| formula | space group | system | functional | result |
|---|---|---|---|---|
| tetragonal ZrTi2Pd5 | I4/mmm | - | PET-OMAD-S (machine-learned potential) | volume 15.8 Å³/atom |
| tetragonal TiPtAl2 | P4/mmm | in the unit cell of TiNiAl2 | HSE | density of states within about 0.2 eV of the Fermi level 0.242 states/eV per atom; mean Fermi velocity 6.226 10⁵ m/s |